Computed values

Calculations on CeYW2N6 [Cm] with r2SCAN yield a density of 9.19 g/cm³, a cohesive energy of 6.46 eV/atom and a states at Fermi level of 0.19 per eV per atom. Calculations on PdPS [C2/c] with PBE yield a density of 4.55 g/cm³, an energy above competing phases of -53 meV/atom and a cohesive energy of 3.87 eV/atom. When PdPS (Pbcn) is measured, the density is 5.23 g/cm³ (single crystal, from lattice constants, X-ray diffraction). With PBE, we obtain for PrRuSi₂ [#11] a density of 6.56 g/cm³, an energy above competing phases of -22 meV/atom and a states at Fermi level of 0.43 per eV per atom. Calculations on LiErTe₂ [#166] with optB86b-vdW yield a density of 6.45 g/cm³. Calculations on AgCuS [Cmcm] with r2SCAN+rVV10 yield a density of 6.35 g/cm³, an energy above competing phases of 35 meV/atom and a cohesive energy of 3.62 eV/atom. Experiment gives it a density of 6.33 g/cm³ (stromeyerite, calculated from X-ray cell). Calculations on Cs₂GeI₄Br₂ [#44] with r2SCAN yield a density of 4.47 g/cm³, an energy above competing phases of 43 meV/atom and a cohesive energy of 2.48 eV/atom. Calculations on NaCO₃ [#14] with r2SCAN yield a density of 2.19 g/cm³, an energy above competing phases of 99 meV/atom and a cohesive energy of 4.89 eV/atom. Calculations on La₄Co₃TiO₁₂ [#2] with r2SCAN+U yield a density of 6.75 g/cm³ and an energy above competing phases of -3 meV/atom. With r2SCAN, we obtain for Li₄CuCl₅ [#11] a density of 2.56 g/cm³ and a cohesive energy of 3.41 eV/atom. Calculations on BaIn₄ [#139] with r2SCAN yield a density of 6.53 g/cm³, an energy above competing phases of -61 meV/atom, a cohesive energy of 2.84 eV/atom and a states at Fermi level of 0.19 per eV per atom. With r2SCAN, we obtain for SrSi₆N₈ [#44] a density of 3.47 g/cm³ and a cohesive energy of 5.84 eV/atom. With r2SCAN, we obtain for LaRh₅As₃ [#63] a density of 9.40 g/cm³, a cohesive energy of 5.16 eV/atom and a states at Fermi level of 0.47 per eV per atom.